formula  system  functional  remark  result
CCCHCC on the Al/Co-terminated (110) surface of CoAl at an initial AlCl coverage of 5.5 nm⁻²  lateral cell area: 0.91 nm²  rev-vdW-DF2  this method missed its lab check on clean surfaces  reaction energy of formation from gaseous CH4 and gaseous H2 7.87 eV; adsorption energy relative to that on the clean surface (positive = destabilized) 0.94 eV
BH2 on F/Ir(211) at an F precoverage of 12.8 atoms/nm²  lateral cell area: 1.09 nm²  optB88-vdW//rev-vdW-DF2  the same calculation in rev-vdW-DF2 missed its lab check on clean surfaces; a bond is so stretched that an adsorbate may be little more than its pieces; the layer rearranges into a higher form than its reference, and a lower one may exist  reaction energy of formation from gaseous BH3 and gaseous H2 -1.64 eV
SiCl/Si-covered δ-Ni2Si(100) (b < a < c, Ni-terminated, 15.3 Si/nm²)  lateral cell area: 1.05 nm²  r²SCAN+rVV10//rev-vdW-DF2  the same calculation in rev-vdW-DF2 missed its lab check on clean surfaces; the surface itself rearranges  energy of formation from SiH4(g), HCl(g) and H2(g) -1.00 eV; adsorption energy relative to that on the clean surface (positive = destabilized) 0.71 eV
Hf(CH3O)(CH3) adsorbed on the Hf/N termination of HfN(100)  -  optB88-vdW//rev-vdW-DF2  the same calculation in rev-vdW-DF2 missed its lab check  ΔE_form (ref. Hf(s), CH4(g), H2O(g), H2(g)) -0.60 eV
C2H5 on I/Ru(0001) at an I precoverage of 4.9 atoms/nm²  lateral cell area: 1.02 nm²  RPBE//rev-vdW-DF2  the same calculation in rev-vdW-DF2 missed its lab check on clean surfaces  reaction energy of formation from gaseous CH4 and gaseous H2 2.50 eV; adsorption energy relative to that on the clean surface (positive = destabilized) 0.86 eV
substitutional N on the O site near the interface of Al2O3 on Al0.25Ga0.75N(0001)  1.0 Å into the amorphous Al2O3 from interface 1, the Ga face, (0001), of Al0.25Ga0.75N against Al2O3, at a site bonded to 2 Al + 1 Ga, Fermi level at the VBM of Al0.25Ga0.75N, against N2 molecules and O2 molecules  r2SCAN meta-GGA  one site in one model; a nearby site is lower; a lower state of another sort isn't counted; includes a wider rearrangement of the stack; not converged with the cell's size; not checked against measurements  formation energy, charge state +3 3.56 eV
Si replacing Ga near the interface of an amorphous Al2O3 layer on amorphous InGaZnO4  0.3 Å into the amorphous InGaZnO4 from interface 2, at a site bonded to 5 O, Fermi level at the VBM of amorphous InGaZnO4, against Si and α-Ga  HISS  one site in one model; a hybrid's energy for a metal is a doubtful reference; not checked against measurements  formation energy, charge state +1 -5.55 eV
atomic O adsorbed on Rh(211) precovered with 1.7 acac per nm²  1.78 nm² cell, acac: acetylacetonate  RPBE//rev-vdW-DF2  the same calculation in rev-vdW-DF2 missed its lab check on clean surfaces  reaction energy of formation from gaseous H2O and gaseous H2 0.36 eV
Al(C2H5)(dmap) adsorbed on Al/Cu-terminated θ-CuAl2(101)  dmap: 1-dimethylamino-2-propoxide  rev-vdW-DF2  this method missed its lab check  formation energy relative to Al(s), CH4(g), H2O(g), NH3(g) and H2(g) 2.84 eV
Ti(CH3)Cp2 adsorbed on Si-terminated TiSi(210) (axes b < c < a)  -  r²SCAN+rVV10//rev-vdW-DF2  the same calculation in rev-vdW-DF2 missed its lab check  formation energy with Ti(s), CH4(g) and H2(g) as reference states 10.69 eV
adsorbed SiH3SiH2SiH2 on Me-amd-precovered (3.2 nm⁻²) Co/Si-terminated CoSi(100)  1.56 nm² cell, Me-amd: N,N'-dimethylacetamidinate  rev-vdW-DF2  this method missed its lab check on clean surfaces; the layer has a lower arrangement that the search missed  reaction energy of formation from gaseous SiH4 and gaseous H2 -0.68 eV
CH3CH2CH2C on η2-CuAl(001) with mixed Al/Cu termination (cell axes ordered b < c < a)  -  optB88-vdW//rev-vdW-DF2  the same calculation in rev-vdW-DF2 missed its lab check  reaction energy of formation from gaseous CH4 and gaseous H2 3.13 eV